Calculated properties

According to r2SCAN on r2SCAN+rVV10 geometries, an isolated slab with 4 metal-atom layers built from bulk ferroelectric Pca21 ZrO2 in the (001) orientation (polar c axis, 2 H2O adsorbed on each surface per 27 Å² cell, surfaces labeled by the as-cut polarization) (remark: not checked against measurements; the film left that phase as it relaxed, and what it became depends on the search; sensitive to the arrangement of H) has an E_vac(P+ face) − E_vac(P− face) of -0.02 eV. At the PBEsol on r2SCAN+rVV10 geometries level, an isolated slab with 2 metal-atom layers built from bulk ferroelectric Pca21 Hf0.5Zr0.5O2 in the (111) orientation (polar along c, Hf and Zr ordered in alternate layers, positive face with 4 adsorbed H2O minus 1 H⁺, negative face with 4 adsorbed H2O plus 1 H⁺, all per 45 Å²) (remark: not checked against measurements; some molecules are loosely bound and turn easily; sensitive to the arrangement of H) shows an E_vac(P+ face) − E_vac(P− face) of 0.98 eV.